First-principles data

crystal, case, theory, remark, result
"Re at the Mo/β-Si3N4 coincidence phase boundary, (110) plane of Mo against (0001) plane of β-Si3N4", "solute on an Mo site 1.0 Å from the interface, one per 1.05 nm², 15:2 cell match, 19.5° rotation, Si3N4 strain 3.6% and 1.5%", r2SCAN, "not checked against measurements; an idealized interface, with no sites tried inside the Si3N4", E_seg vs. substitutional solute in bulk Mo (E_seg < 0: segregation favored) -0.12 eV
S-segregated Mo(001)/TiN(001) coincidence interface, "Γ = 1/0.79 atoms/nm², 8:9 interface supercell, twisted by 45°, TiN lattice strained -0.7% and -0.7%", PBEsol, "not checked against measurements; an idealized interface, with no sites tried inside the TiN", "E_seg at the most favorable segregation site, relative to a substitutional site in bulk Mo (negative if bound) -2.30 eV"
Mo (bcc) sigma-5 (310)[001] symmetric tilt boundary containing Ru, "on a Mo site at a distance of 1.2 Å from the grain boundary plane, 1 solute atom per 0.78 nm² of boundary", r2SCAN, this method missed its lab check, E_seg vs. substitutional solute in bulk Mo (E_seg < 0: segregation favored) -0.68 eV
Ag segregant at the Al-terminated Mo(110)/α-Al2O3(0001) coincidence interface, "on the most strongly compressed Mo site, 0.77 nm²/solute, 11:4 matched surface cells, rotated 7.1°, Al2O3 strained by 2.4%/-3.9%", r2SCAN, "not checked against measurements; an idealized interface, with no sites tried inside the Al2O3; the cell's two interfaces act on each other across the thin layer", E_seg vs. substitutional solute in bulk Mo (E_seg < 0: segregation favored) -0.44 eV
silicon at the coincidence-lattice interface of molybdenum (110) with the oxygen-terminated (0001) face of α-quartz SiO2, "solute occupying the most open Mo site, one per 1.19 nm², surface cells matched 17:6, rotated by 4.7°, SiO2 strained -0.9% and -4.3%", r2SCAN, "not checked against measurements; an idealized interface, with no sites tried inside the SiO2; the partner has distorted", E_seg vs. substitutional solute in bulk Mo (E_seg < 0: segregation favored) 0.14 eV
solute Cu at the Mo(110)/bcc-Ta(110) CSL heterointerface, "areal solute density 1/0.63 nm⁻², commensurate 9:8 surface cells, θ = 19.5°, ε(Ta) = 1.1%, 1.1%", RPBE, "not checked against measurements; an idealized interface, with no sites tried inside the Ta; an atom of the conductor has entered the other material", "E_seg at the most favorable segregation site, relative to a substitutional site in bulk Mo (negative if bound) -0.71 eV"
P at the coincidence interface of Mo(110) with Si-terminated 3C-SiC(111), "one solute atom per 0.84 nm², matched at 6:5 surface cells, rotated by 19.5°, SiC strained by 2.3% and 0.2%", PBEsol, "not checked against measurements; an idealized interface, with no sites tried inside the SiC", "E_seg at the most favorable segregation site, relative to a substitutional site in bulk Mo (negative if bound) -1.19 eV"
Re at the coincidence interface of Mo(110) with Ta-terminated WC-type TaN(0001), "substituting on the most open Mo site, one solute atom per 1.05 nm², matched at 15:14 surface cells, rotated by 0.4°, TaN strained by 1.4% and -0.7%", r2SCAN, "not checked against measurements; an idealized interface, with no sites tried inside the TaN", E_seg vs. substitutional solute in bulk Mo (E_seg < 0: segregation favored) -0.21 eV